Computed values

nitrogen-containing SiO₂ on the (001) surface of silicon, O atom (bonded to 2 Si at 1.62 Å with an angle of 149°; 5.3 Å into the amorphous SiO2 from the interface) in a stack | PBEsol ΔSCF on HSE06 geometries (remark: atoms' shifts narrowly missed their lab check; one small model of the interface) | O 1s binding energy shift relative to the average inside the amorphous SiO₂ 0.13 eV | initial-state O 1s CLS (vs. a-SiO₂ interior average) 0.15 eV | core-hole screening contribution to the O 1s shift with respect to the average line in the interior of the amorphous SiO₂ -0.02 eV
α-quartz SiO2 in P3221, Hf on Si's site next to interstitial O, charge 0, atom: O with 1 O at 1.54 Å, 1 Si at 1.69 Å and 1 Hf at 2.14 Å, bonded to the defect's own O | r2SCAN ΔSCF (remark: such values missed their lab check; less sure, as charge may have moved towards the hole) | binding-energy shift of the O 1s photoemission peak from its position in the defect-free material 1.46 eV | core-hole screening component of the oxygen 1s XPS chemical shift vs. the defect-free crystal -0.96 eV
glassy InGaZnO₄, O atom (neighbours Ga at 1.85 Å (which has 4 O), Zn at 2.05 Å (4 O), In at 2.20 Å (5 O), Zn at 2.26 Å (4 O); 2.93 Å from the defect) at an O vacancy holding one H (charge +1; as H on metal; the missing O was bonded to 2 Ga and 1 Zn; nearest metals Ga at 1.9 Å, Zn at 2.4 Å, Ga at 2.9 Å, Ga at 3.0 Å and In at 3.5 Å) | HSE06 ΔSCF on r2SCAN geometries (remark: not checked against measurements; a learned potential made the glass; without the cell's charged background, about 0.2 eV higher per unit of positive charge) | O 1s BE shift vs. mean O BE of the defect-free film 0.53 eV
monoclinic HfO₂ (1̄11) surface after fluorination (18.3 × 10¹⁴ F atoms/cm²), O atom (bonded to C, and to Hf of the surface) of intact adsorbed acetic acid, coverage 0.76 per nm² | r2SCAN ΔSCF on r2SCAN+rVV10 geometries (remark: not checked against measurements; the surface is metastable, as it has a lower form; a bond of the surface opens) | ΔE_B(O 1s) relative to C-bonded O in AcOH gas 1.18 eV | initial-state O 1s chemical shift referenced to C-bonded O in the free AcOH molecule 2.72 eV | screening contribution to the O 1s binding energy shift with respect to O bound to C in gaseous AcOH -1.54 eV